Simulation summary

amorphous InGaZnO_x (In/Ga/Zn molar ratio 1/3/6), O atom (bonded to 3 Zn; 3.06 Å from the defect) at an O vacancy (charge +2; the missing O was bonded to 1 In and 3 Zn; nearest metals Zn at 2.0 Å, Zn at 2.0 Å, In at 2.4 Å, Zn at 2.5 Å and Zn at 2.9 Å) by r2SCAN (remark: not checked against measurements; a learned potential made the glass; without the cell's charged background, about 0.2 eV higher per unit of positive charge; with the core hole its sign may differ) => initial-state O 1s binding-energy shift (relative to its element's mean in the defect-free film) -0.66 eV, initial-state O 1s binding-energy shift (relative to the same atom without the defect) -0.06 eV